Q: What does LAK give for monoclinic LiGaSTe (Cc)?
A: The mean electron effective mass is 0.57 m_e.

Q: What does DFT-PBEsol give for LiLaPd (P-62m)?
A: The formation energy is -0.51 eV/atom.

Task: estimate the HISS result for orthorhombic Pt3Ag (Pmm2).
Answer: theoretical band gap 0.00 eV

Task: estimate the hybrid DFT (HSE06) result for tetragonal sodium hexafluoroaluminate (Na3AlF6) (I4/mmm) (at 10 GPa).
Answer: lattice constant a 5.684 Å, lattice constant c 7.600 Å, density 2.840 g/cm³, mean distance to the nearest neighbour 1.867 Å, shortest distance from Na to its first shell of neighbours 1.987 Å and longest distance from Na to its first shell of neighbours 2.200 Å
Experiment gives Na3AlF6 (cryolite, monoclinic, P21/c) at ambient pressure a density of 2.97 g/cm³ (specific gravity).

Task: estimate the DFT (r2SCAN) result for CsPo (Pbam).
Answer: formation energy -0.95 eV/atom

Task: estimate the DFT-PBEsol result for tetragonal Ti2Co2Ag (P4/mbm).
Answer: volume 13.5 Å³/atom

Q: What does hybrid DFT (HSE06) give for MnTiF6 (P-1) (-1% biaxial strain in the (010) plane)?
A: The theoretical band gap is 3.45 eV.

Q: What does DFT (r2SCAN) give for tetragonal Ta2Pb (I4/mmm)?
A: The elastic constant C13 is 104.2 GPa, the elastic constant C33 is 248.0 GPa, the elastic constant C44 is 89.24 GPa, the Poisson's ratio (Hill average) is 0.284, the longitudinal speed of sound in a polycrystal is 4.076 km/s and the transverse speed of sound in a polycrystal is 2.238 km/s.

Task: estimate the r²SCAN+D3(BJ) result for trigonal BaMn2O8 (P-3m1).
Answer: theoretical band gap 1.93 eV

Task: estimate the MACE-MPA-0 (machine-learned potential) result for monoclinic RuCo6 (C2/m) (+1% biaxial strain in the (100) plane).
Answer: volume 11.5 Å³/atom

Q: What does LAK give for monoclinic C5H13Cl3N2Cd (P2_1) (remark: doubtful: it includes the strain energy of another functional's geometry)?
A: The formation energy is -0.47 eV/atom.

Q: What does DFT (r2SCAN) give for TaFe6Ga (P4/mmm) (+1.5% uniaxial strain along [001])?
A: The net magnetic moment is 1.53 μB/atom.